Calculated properties

the surface reaction cyclo[CH<sub>2</sub>CH<sub>2</sub>CHCHCH](ads) → CpH(ads) + H(ads) on Rh(111) was studied in optB88-vdW//rev-vdW-DF2 (remark: the same calculation in rev-vdW-DF2 missed its lab check; the saddle is mainly another motion than the bond's breaking), where its intrinsic activation energy of the surface step, from the adsorbed reactant equals 0.35 eV.

Within optB88-vdW//rev-vdW-DF2, CHOH* dissociation to HCO* + H* at the (10-11) surface of ruthenium (remark: the same calculation in rev-vdW-DF2 missed its lab check) is found to have an intrinsic activation energy of the surface step, from the adsorbed reactant of 0.67 eV.

SiHF<sub>2</sub>* dissociation to SiF<sub>2</sub>* + H* at the (111) surface of iridium was studied in RPBE//rev-vdW-DF2 (remark: the saddle is mainly another motion than the bond's breaking), where its intrinsic activation energy of the surface step, from the adsorbed reactant equals 0.06 eV.

the elementary step cyclo[C(CHCH)CHCHCHCHCH]* → cyclo[C(CHC)CHCHCHCHCH]* + H* on the Mo(111) surface was studied in rev-vdW-DF2 (remark: this method missed its lab check), where its intrinsic activation energy of the surface step, from the adsorbed reactant equals 0.40 eV.

SiHCl<sub>2</sub>_ads → SiCl<sub>2</sub>_ads + H_ads on silicon-terminated tetragonal MoSi<sub>2</sub>(112) was studied in optB88-vdW//rev-vdW-DF2 (remark: the same calculation in rev-vdW-DF2 missed its lab check), where its intrinsic activation energy of the surface step, from the adsorbed reactant equals 0.67 eV.

SiH<sub>2</sub>I<sub>2</sub>_ads → SiH<sub>2</sub>I_ads + I_ads on silicon-terminated TiSi<sub>2</sub>(111) with the C54 structure was studied in r2SCAN+rVV10//rev-vdW-DF2 (remark: the same calculation in rev-vdW-DF2 missed its lab check; a pose with a barely broken bond is lower; it probably has a faster way to split), where its intrinsic activation energy of the surface step, from the adsorbed reactant equals 0.41 eV.

Within r2SCAN+rVV10//rev-vdW-DF2, N atom transfer from adsorbed CH<sub>3</sub>N to the Si-terminated Mo<sub>3</sub>Si(110) surface, leaving CH<sub>3</sub>* (remark: the same calculation in rev-vdW-DF2 missed its lab check) is found to have an intrinsic activation energy of the surface step, from the adsorbed reactant of 1.91 eV.

Within RPBE//rev-vdW-DF2, the formation of surface-bound cyclopentadienyl and SiCl from adsorbed cyclo[CH(SiCl)CHCHCHCH] on the Ni termination of δ-Ni<sub>2</sub>Si(100) (lattice constants b < a < c) is found to have an intrinsic activation energy of the surface step, from the adsorbed reactant of 0.61 eV.

the reaction Al(CH3CH(CH2)CH3)I2* → AlI2* + CH3CH(CH2)CH3* on Al-terminated Al3Ti(110) was studied in r2SCAN+rVV10//rev-vdW-DF2 (remark: the same calculation in rev-vdW-DF2 missed its lab check; an adsorbate has partly split), where its intrinsic activation energy of the surface step, from the adsorbed reactant equals 0.39 eV.

the reaction dmap* → CH3N(CH3)CH2C(CH3)O* + H* on Ni/Si-terminated NiSi(111) (dmap: 1-dimethylamino-2-propoxide) was studied in optB88-vdW//rev-vdW-DF2 (remark: the same calculation in rev-vdW-DF2 missed its lab check), where its intrinsic activation energy of the surface step, from the adsorbed reactant equals 1.51 eV.